β-Si3N4(0001) surface with 6.0 NH2 and 6.0 NH groups per nm², surface N atom (bonded to H and Si, and to Si of the adsorbate; donating an H bond to N; level with the adsorbate-free surface's top heavy atom) beside the adsorbed product of the step N-SiCl3* + NH3 → N-SiCl2(NH2)* + HCl (earlier: SiCl4 binds at N-H and loses Cl as HCl), areal coverage of 0.67 per square nanometer | r²SCAN on r²SCAN+rVV10 geometries (remark: the product may have lower forms) | Q_Bader of N (ground state) -2.03 e | final-state Bader charge of N, including the core-hole charge -1.63 e